At the HSE06 on r²SCAN geometries level, a Zn atom (bonded to 4 O; 2.46 Å from the defect) at an O vacancy holding one H (charge +1; as H on metal; the missing O was bonded to 1 In and 3 Zn; nearest metals Zn at 1.7 Å, In at 2.2 Å, Zn at 2.4 Å, Zn at 2.5 Å and In at 3.3 Å) in amorphous InZnO_x (In/Zn = 1/1) (remark: such values missed their lab check; a learned potential made the glass) shows a quadrupole coupling C_Q of ⁶⁷Zn of 29.7 MHz.
According to RPBE, a 4-atom Bi cluster on Cu(100) (lowest form found, unreacted with the surface) (remark: the same calculation in r2SCAN+rVV10 missed its lab check) has a binding energy per atom against isolated adatoms (positive if bound) of 0.14 eV, an energy to detach one atom as an isolated adatom of 0.31 eV, a binding energy per atom against free atoms (positive if bound) of 2.81 eV and an energy to split into adsorbed clusters of 2 and 2 atoms of 0.13 eV.